r2SCAN+rVV10 predicts that tetragonal CuAuIn₂Te₄ (space group #121) has a F_vib including zero-point energy at 50 K of 18 meV atom⁻¹, a F_vib including zero-point energy at 100 K of 10 meV atom⁻¹, a F_vib including zero-point energy at 200 K of -22 meV atom⁻¹, a F_vib including zero-point energy at 298 K of -64 meV atom⁻¹, a F_vib including zero-point energy at 600 K of -239 meV atom⁻¹ and a F_vib including zero-point energy at 1000 K of -532 meV atom⁻¹.
DFT-r2SCAN predicts that orthorhombic Sr₃BiO₃Cl₃ (space group #62) has a F_vib including zero-point energy at 50 K of 38 meV atom⁻¹, a F_vib including zero-point energy at 100 K of 33 meV atom⁻¹, a F_vib including zero-point energy at 200 K of 14 meV atom⁻¹, a F_vib including zero-point energy at 298 K of -15 meV atom⁻¹, a F_vib including zero-point energy at 600 K of -146 meV atom⁻¹ and a F_vib including zero-point energy at 1000 K of -378 meV atom⁻¹.
DFT-r2SCAN predicts that orthorhombic YNiGe₂ (space group #63) has a F_vib including zero-point energy at 50 K of 30 meV atom⁻¹, a F_vib including zero-point energy at 100 K of 27 meV atom⁻¹, a F_vib including zero-point energy at 200 K of 8 meV atom⁻¹, a F_vib including zero-point energy at 298 K of -22 meV atom⁻¹, a F_vib including zero-point energy at 600 K of -157 meV atom⁻¹ and a F_vib including zero-point energy at 1000 K of -394 meV atom⁻¹.
r2SCAN+rVV10 gives monoclinic MnTeSe₄ (space group #12) a F_vib including zero-point energy at 50 K of 24 meV atom⁻¹, a F_vib including zero-point energy at 100 K of 19 meV atom⁻¹, a F_vib including zero-point energy at 200 K of -5 meV atom⁻¹, a F_vib including zero-point energy at 298 K of -40 meV atom⁻¹, a F_vib including zero-point energy at 600 K of -191 meV atom⁻¹ and a F_vib including zero-point energy at 1000 K of -452 meV atom⁻¹.
r2SCAN+U predicts that MnAsO4·H2O (space group C2/c) has a F_vib including zero-point energy at 50 K of 130 meV atom⁻¹, a F_vib including zero-point energy at 100 K of 129 meV atom⁻¹, a F_vib including zero-point energy at 200 K of 122 meV atom⁻¹, a F_vib including zero-point energy at 298 K of 109 meV atom⁻¹, a F_vib including zero-point energy at 600 K of 41 meV atom⁻¹ and a F_vib including zero-point energy at 1000 K of -96 meV atom⁻¹.
r2SCAN+rVV10 gives monoclinic PtSnS₄ (space group #10) a F_vib including zero-point energy at 50 K of 43 meV atom⁻¹, a F_vib including zero-point energy at 100 K of 41 meV atom⁻¹, a F_vib including zero-point energy at 200 K of 28 meV atom⁻¹, a F_vib including zero-point energy at 298 K of 5 meV atom⁻¹, a F_vib including zero-point energy at 600 K of -106 meV atom⁻¹ and a F_vib including zero-point energy at 1000 K of -312 meV atom⁻¹.
DFT-r2SCAN predicts that tetragonal CaAu₂F₈ (space group #97) has a F_vib including zero-point energy at 50 K of 50 meV atom⁻¹, a F_vib including zero-point energy at 100 K of 47 meV atom⁻¹, a F_vib including zero-point energy at 200 K of 32 meV atom⁻¹, a F_vib including zero-point energy at 298 K of 9 meV atom⁻¹, a F_vib including zero-point energy at 600 K of -103 meV atom⁻¹ and a F_vib including zero-point energy at 1000 K of -308 meV atom⁻¹.
DFT-r2SCAN predicts that mattagamite (CoTe₂) has a F_vib including zero-point energy at 50 K of 25 meV atom⁻¹, a F_vib including zero-point energy at 100 K of 21 meV atom⁻¹, a F_vib including zero-point energy at 200 K of -1 meV atom⁻¹, a F_vib including zero-point energy at 298 K of -34 meV atom⁻¹, a F_vib including zero-point energy at 600 K of -179 meV atom⁻¹ and a F_vib including zero-point energy at 1000 K of -431 meV atom⁻¹.
r2SCAN+U+rVV10 gives hexagonal CsVBr₃ (space group #194) a F_vib including zero-point energy at 50 K of 19 meV atom⁻¹, a F_vib including zero-point energy at 100 K of 12 meV atom⁻¹, a F_vib including zero-point energy at 200 K of -18 meV atom⁻¹, a F_vib including zero-point energy at 298 K of -59 meV atom⁻¹, a F_vib including zero-point energy at 600 K of -229 meV atom⁻¹ and a F_vib including zero-point energy at 1000 K of -514 meV atom⁻¹.
DFT-r2SCAN predicts that tetragonal Hg₂CdZnS₄ (space group #121) has a F_vib including zero-point energy at 50 K of 30 meV atom⁻¹, a F_vib including zero-point energy at 100 K of 23 meV atom⁻¹, a F_vib including zero-point energy at 200 K of -1 meV atom⁻¹, a F_vib including zero-point energy at 298 K of -36 meV atom⁻¹, a F_vib including zero-point energy at 600 K of -186 meV atom⁻¹ and a F_vib including zero-point energy at 1000 K of -444 meV atom⁻¹.
DFT-r2SCAN gives SnP2O7 (space group P-1) a F_vib including zero-point energy at 50 K of 98 meV atom⁻¹, a F_vib including zero-point energy at 100 K of 96 meV atom⁻¹, a F_vib including zero-point energy at 200 K of 89 meV atom⁻¹, a F_vib including zero-point energy at 298 K of 76 meV atom⁻¹, a F_vib including zero-point energy at 600 K of 6 meV atom⁻¹ and a F_vib including zero-point energy at 1000 K of -137 meV atom⁻¹.
DFT-r2SCAN gives CaScAlSiO6 (space group C2) a F_vib including zero-point energy at 50 K of 83 meV atom⁻¹, a F_vib including zero-point energy at 100 K of 83 meV atom⁻¹, a F_vib including zero-point energy at 200 K of 76 meV atom⁻¹, a F_vib including zero-point energy at 298 K of 64 meV atom⁻¹, a F_vib including zero-point energy at 600 K of -7 meV atom⁻¹ and a F_vib including zero-point energy at 1000 K of -154 meV atom⁻¹.